FeRbF6 (space group #166) / DFT (LDA) (remark: doubtful) / hole effective mass (harmonic mean over directions) 5.394 m_0
AgCoHf4 (space group #123) / DFT (PBEsol) / average volume per atom 18.5 A^3/atom
AuPdSrGe2 (space group #22) / PBEsol+DMFT / largest persistent d-electron local moment in the paramagnet 0.005 μ_B / maximum instantaneous local moment of a d shell 0.672 μ_B / quasiparticle mass enhancement 1.006
Nb (space group #229), +2% biaxial strain in the (001) plane, other dimensions held / DFT (r2SCAN) / in-plane ρλ product 4.157 10⁻¹⁶ Ω m² / out-of-plane (c-axis) ρλ product 4.033 10⁻¹⁶ Ω m² / strain energy Es 16.65 meV/atom / ⟨σ∥⟩ (tension positive) 6.862 GPa
NiIrW2 (space group #123) / DFT (r2SCAN) / density of states within about 0.2 eV of the Fermi energy 0.544 states/eV per atom / avg. Fermi velocity vF 4.758 10⁵ m/s / Drude plasma energy ħω_p averaged over directions 5.836 eV / ħω_p,ab 6.408 eV / intraband plasma frequency ωp (E ∥ c) 4.477 eV / ρ0λ averaged over transport directions 10.12 10⁻¹⁶ Ω m²
Ba2RuRhGe2 (space group P-4m2) / PET-OMat-S (machine-learned potential) (remark: without LO-TO splitting) / maximum zone-center phonon frequency (no LO-TO splitting) 247 1/cm
ReNb2ZrS8 (space group #156), +1.6% biaxial strain in the (0001) plane, other dimensions held / DFT (LDA) / density of states within about 0.4 eV of the Fermi energy 0.620 states/eV per atom / largest atomic spin magnetic moment 0.000 μ_B
Sn3Ca2As (space group #8) / DFT (r2SCAN) / density of states within about 0.4 eV of the Fermi energy 0.384 states/eV per atom / maximum zone-centre vibrational frequency of the computational cell 213.4 1/cm / mixing enthalpy with respect to Cmcm CaSn2 and Cmcm CaAs2 -8.776 meV/atom
VRuAs (space group F-43m) / DFT (r2SCAN) / static dielectric constant ε0 45.0
BN (space group #42), +2.25% shear strain between [001] and [100] / r2SCAN+rVV10 / softest optical mode frequency at q = 0 (negative if unstable) 767.5 1/cm
KTlCu2Cl4 (space group I222) / DFT (LDA) / average volume per atom 23.3 A^3/atom
TiTaNiAu (space group P4mm) / SevenNet-l3i5 (machine-learned potential) / B0 191 GPa